Calculated properties

InGa7Te2Se6 (P1); MS1; calculated largest spacing between adjacent energy levels near the Fermi level: 0.600 eV; calculated E_gap (HOMO-LUMO): 0.600 eV
In2MnZnF6 (Fm-3m), Fe replacing Mn (Fe(Mn)), substituted fraction x = 1/4; PBEsol; net spin magnetic moment per cell: 19 μB; highest spin magnetic moment among all atomic sites: 4.319 μB
Pd3Al (I4/mcm), (101) slab, 6.7 Å thick film; PBEsol; density of states within about 0.2 eV of the Fermi energy: 0.543 states/eV per atom
RuNi3Si8 (Fmmm), In substituting for Si, 1 in 16; optB88-vdW (remark: doubtful: it includes the strain energy of another functional's geometry); substitution energy: 1.15 eV
InSbO3 (R-3), two-dimensional (2D) nanosheet, thickness of 3 layers; PBEsol+D3; average electron effective mass: 2.06 m0
La3NPBi (P2_1/m); r2SCAN; E_form: -1.52 eV atom⁻¹
NiB4O7 (Cmcm); HSE06 (remark: doubtful); calculated largest spacing between adjacent energy levels near the Fermi level: 4.803 eV
RbPbAs (P63mc), neutral Pb vacancy, 24-atom cell; r2SCAN; mean radial displacement of the defect's first coordination shell (positive outward): -0.124 Å; maximum host-atom displacement: 0.164 Å
YB2C2 (I4/mcm); HISS; density of states within about 0.4 eV of the Fermi energy: 0.143 states/eV per atom
IrCo5 (Cm); SevenNet-0 (machine-learned potential); E_form: 0.02 eV atom⁻¹
Ti2ZrMoSe7Te (Pm); r²SCAN-L (remark: doubtful: it includes the strain energy of another functional's geometry); E_form: -1.00 eV atom⁻¹
CdZn3S2Se2 (Amm2); PET-OMat-S (machine-learned potential); bulk modulus K: 57 GPa
PdSi2P3 (Imm2), As replacing P (As(P)) (next to 2 Pd and 2 Si), substituted fraction x = 1/15; PBEsol; density of states within about 0.4 eV of the Fermi energy: 0.153 states/eV per atom
TiV2 (I4/mmm), (110) slab, 8.6 Å thick film; HSEsol; density of states within about 0.2 eV of the Fermi energy: 0.983 states/eV per atom
RuZn4 (I4/m), (110) slab, 4.4 Å thick film; rev-vdW-DF2; density of states within about 0.2 eV of the Fermi energy: 0.576 states/eV per atom
Pd2SbTe3 (P-3), Nb substituting for Sb, 1 in 6; HSE06; substitution energy: 1.52 eV